formula, theory, remark, n-type Schottky barrier height [eV], p-type Schottky barrier height [eV]
P-3m1 TiTe2(0001) on F-43m ScPtSb(110), r2SCAN+rVV10 with HSE06 band edges, this method failed a lab check: a barrier's change between two metals on one substrate, 0.94, -0.17